1. (2×1)-reconstructed Si(100) surface with one Si–OH and one Si–H per dimer, all Si–OH on the same side of the row, surface Si atom (bonded to O and 2 Si, and to C of the adsorbate; 1.4 Å below the adsorbate-free surface's top heavy atom) beside reacted 3-hexyne (inserted into a surface Si-Si bond), coverage = 0.85/nm2: PBEsol ΔSCF on r2SCAN+rVV10 geometries (remark: other products may be lower) Si 2p3/2 core ionization energy (relative to the vacuum level of the surface with no adsorbate, calibrated using one experimental peak) 104.70 eV, Si 2p3/2 binding energy shift relative to the substrate peak 0.99 eV
2. dehydrated amorphous SiO$_{2}$ surface exposing strained silicon atoms and bearing 1.4 free OH groups per square nanometer, surface Si atom (bonded to 3 O, and to Br of the adsorbate; 1.5 Å below the adsorbate-free surface's top heavy atom) beside reacted HfBr4 (split into Br3Hf (on O and Si) and Br (on Si)), coverage = 0.69/nm2: HSE06 ΔSCF on r2SCAN+rVV10 geometries (remark: its lab check passed, but had no case like this; one small patch, and a learned potential made the glass; the surface is metastable, as it has a lower form; other products may be lower) Si 2p3/2 core ionization energy (relative to the vacuum level of the surface with no adsorbate, calibrated using one experimental peak) 109.55 eV, Si 2p3/2 binding energy shift relative to the substrate peak 0.70 eV